Computed values

We ran OFR2 on orthorhombic PdGe and found that its E_f is -0.45 eV atom⁻¹.

When C14 ScMn₂ is calculated with SCAN, the net magnetization is 0.04 Bohr magnetons per atom.

When Ba₃Tb₂P₄S₁₆ [Pbcn] is calculated with r2SCAN0 (remark: 4f levels left out), the calculated minimum vertical gap between the valence and conduction bands is 4.39 eV.

When wurtz-stannite Cu₂MgSiS₄ is calculated with r2SCAN0, the E_f is -0.96 eV atom⁻¹.